First-principles data

We ran r²SCAN on triclinic Fe2Zr4Hf3 (space group P-1) and found that its DOS at E_F is 0.98 per eV per atom. When VC10N2H8F3 (space group I222) is calculated with r2SCAN+rVV10, the compression modulus is 40 GPa. We ran r²SCAN on orthorhombic PuAsN (space group Cmcm) and found that its magnitude of the spin contribution to the nitrogen magnetic moment in the presence of SOC is 0.22 μB and its net spin magnetic moment including spin–orbit interaction is 3.94 μB per formula unit. When rhombohedral Au17Ba2 (space group R-3m) is calculated with r²SCAN, the optical reflectivity R at 450 nm is 44 %, the optical reflectivity R at 550 nm is 59 %, the optical reflectivity R at 633 nm is 70 % and the optical reflectivity R at 650 nm is 71 %. We ran r²SCAN on trigonal Ti4Ge2CN (space group P-3m1) and found that its color coordinate L* is 76, its a* value is 0.00, its CIELAB b* (+ yellow, − blue) is 3 and its chroma C* is 3. When rhombohedral Sc2BiCaO6 (space group R3) is calculated with r²SCAN, the maximum spin moment within an atomic sphere is 0.19 μB. We ran r²SCAN on tetragonal Zn3AuLa4 (space group P4/mmm) and found that its absorption cross section per unit volume of a small sphere in water from 400 to 700 nm is 22 μm²/μm³ and its absorption cross section per unit volume of a small sphere in water from 700 to 1350 nm is 5.2 μm²/μm³. We ran r²SCAN on monoclinic SnMnCu2Se3S (space group Cm) and found that its occupation n_5p per Sn atom is 2.0, its occupation n_4p per Se atom is 4.8, its occupied Se 4p band center relative to the valence band maximum is -3.62 eV, its occupation n_3p per S atom is 4.8 and its occupied S 3p band center relative to the valence band maximum is -4.21 eV. When monoclinic ZrNp2Cs2Se6 (space group C2/m) is calculated with r2SCAN+rVV10, the N_v at 300 K is 2.2e+19 cm^-3, the spacing between the uppermost valence band and the next one of like spin is 0.00 eV and the energy separation between the spin-up and spin-down valence-band maxima is 1.59 eV. We ran r2SCAN+rVV10 on monoclinic Hf2KTe4 (space group C2/m) and found that its main component V_zz of the EFG tensor at K is -1.76 ×10²¹ V/m², its η_Q(K) is 0.30, its absolute value of the nuclear quadrupole coupling constant of potassium is 2.57 MHz, its highest nuclear quadrupole resonance frequency of potassium is 1.30 MHz, its main component V_zz of the EFG tensor at Hf is -10.0 ×10²¹ V/m² and its η_Q(Hf) is 0.08. We ran r2SCAN shifted to the HSE06 gap on tetragonal VZn2AcN4 (space group I-42m) and found that its calculated energy difference ΔE (absorption onset minus band gap) is 0.36 eV, its photon energy hν at the 10 per micron onset of direct absorption is 3.10 eV, its α_dir(589 nm) is 0.00 per μm and its ideal solar cell efficiency for a 0.5 μm thick absorber with direct absorption only is 6.9 %. We ran r²SCAN on Sr2Pd3InGe4 (space group P-4m2) and found that its calculated bandgap energy is 0.00 eV. When Sc8As3Te4Se (space group R-3m) is calculated with r²SCAN, the ħω_p (intraband, unscreened) is 3.15 eV, the minimum unscreened plasma energy over polarizations is 2.18 eV, the lowest bulk plasmon energy is 17.14 eV, the solar absorptance of an opaque sample is 60 %, the luminous transmittance T_lum for a 10 nm thin film is 50 % and the hyperbolic bandwidth is 0.44 eV. When monoclinic Pt2Mg3Y (space group C2/m) is calculated with r²SCAN, the optical reflectivity R at 450 nm is 50 %, the optical reflectivity R at 550 nm is 63 %, the optical reflectivity R at 633 nm is 63 % and the optical reflectivity R at 650 nm is 64 %. When Sc3Ir5Si2 (space group P4/mbm) is calculated with r²SCAN, the Sc 3d contribution to N(E_F) in states per eV per Sc atom is 0.20, the Ir 5d contribution to N(E_F) in states per eV per Ir atom is 0.20 and the Si 3p contribution to N(E_F) in states per eV per Si atom is 0.12. When orthorhombic VCeLaN4 (space group Cmcm) is calculated with r²SCAN, the imaginary part of the interband dielectric function at 0.5 eV is 6.3, the imaginary part of the interband dielectric function at 0.75 eV is 5.3, the imaginary part of the interband dielectric function at 1 eV is 6.0, the imaginary part of the interband dielectric function at 1.25 eV is 8.9, the imaginary part of the interband dielectric function at 1.5 eV is 11 and the imaginary part of the interband dielectric function at 2 eV is 12.